* SrLuCuFeO5 (P4mm, no. 99): r2SCAN+U largest atomic moment 3.72 μB, magnetisation 0.00 T, lead of parallel spins over the best other order -127 meV per magnetic atom
* BaCuF5 (C2/c, no. 15): DFT-r2SCAN largest atomic moment 1.18 μB, magnetisation 0.00 T, lead of parallel spins over the best other order -84 meV per magnetic atom
* LiMnMo2O8 (P-1, no. 2): r2SCAN+U largest atomic moment 3.31 μB, magnetisation 0.00 T, lead of parallel spins over the best other order -6 meV per magnetic atom
* RbCuFeF7 (Cm, no. 8): r2SCAN+U largest atomic moment 3.97 μB, magnetisation 0.00 T, lead of parallel spins over the best other order -104 meV per magnetic atom